crystal & symmetry & system & method & remark & isotropic ⁹¹Zr hyperfine coupling a [MHz] \\
\hline
monoclinic ZrO$_2$ & No. 14 & complex formed by a Nb atom occupying a Zr lattice site and H in an interstitial position, charge -1, spin 1/2, about C1 symmetry, nucleus: Zr with 7 O at 2.07 to 2.27 Å, 3.53 Å from the atom with the most spin & DD-PBE0 on HSE06 geometries & hardly checked against measurements for such a metal; the isotropic part is numerically unsure by about 3 MHz; the isotropic part lacks core polarization & -4.79 \\
HfZrO4 & Pc & C on O's site next to Si on Hf's site, polar orthorhombic phase, Hf and Zr in alternate (001) planes, charge +1, spin 1/2, on the O site with 2 Hf and 1 Zr at a mean 2.11 Å, about C1 symmetry, nucleus: Zr with 7 O at 2.02 to 2.87 Å and 1 C at 2.45 Å, 2.45 Å from the atom with the most spin & r²SCAN on HSE06 geometries & the isotropic part is numerically unsure by about 3 MHz; the isotropic part lacks core polarization; in a test radical the isotropic part was over 25% off the all-electron value & 16.2 \\